First-principles data

Crystal	Symmetry	Case	Functional	Result
Heusler InMnAu<sub>2</sub>	-	with the lattice vectors of MgMnAu<sub>2</sub>	r2SCAN+SOC	theoretical energy band gap 0.00 eV
Al<sub>2</sub>Co<sub>5</sub>Ni	I4/mmm	with the lattice vectors of Fe<sub>2</sub>Co<sub>5</sub>Ni	HSE	theoretical energy band gap 0.00 eV
Ti<sub>2</sub>Ir<sub>2</sub>In	P4/mbm	-	MACE-MPA-0 (machine-learned potential)	elastic modulus C<sub>44</sub> 61.00 GPa; Poisson's ratio ν<sub>H</sub> in the Hill approximation 0.323; longitudinal sound speed in the polycrystalline material 4.503 km/s; aggregate shear-wave velocity V<sub>S</sub> 2.302 km/s; elastic Debye temperature θ<sub>D</sub> 300.9 K
Fe<sub>2</sub>Rh<sub>2</sub>Pd<sub>3</sub>	R3m	-	MACE-MPA-0 (machine-learned potential)	VRH shear modulus G 76.66 GPa; Hill-averaged Young's modulus 200.8 GPa; elastic modulus C<sub>11</sub> 298.1 GPa; elastic modulus C<sub>12</sub> 118.6 GPa; elastic modulus C<sub>13</sub> 108.5 GPa; elastic modulus C<sub>33</sub> 315.4 GPa